| Crystal | System | Theory | Remark | ⁷¹Ga QCC (C_Q) [MHz] | η$_Q$ |
|---|---|---|---|---|---|
| amorphous form of InGaZnO$_4$ | Ga atom (bonded to 4 O; 3.91 Å from the defect) at interstitial H (charge -1; as a hydroxyl; nearest metals Ga at 2.4 Å, Ga at 2.4 Å, Zn at 2.6 Å, Zn at 3.1 Å and Zn at 3.1 Å) | r2SCAN | such values missed their lab check; a learned potential made the glass; metals trap two of the electrons, and in HSE06 such forms are almost never as stable as charge +1; includes a lasting rearrangement of the glass | -15.0 | 0.58 |